Calculated properties

| compound | symmetry | theory | volume-specific absorption cross-section σ_abs/V of a small sphere in H₂O (400–700 nm) [μm²/μm³] | volume-specific absorption cross-section σ_abs/V of a small sphere in H₂O (700–1350 nm) [μm²/μm³] |
|---|---|---|---|---|
| BaLa3Ru | Pmmm, no. 47 | r2SCAN | 19 | 6.6 |
| SrLa2 | P-3m1, no. 164 | r2SCAN | 23 | 4.8 |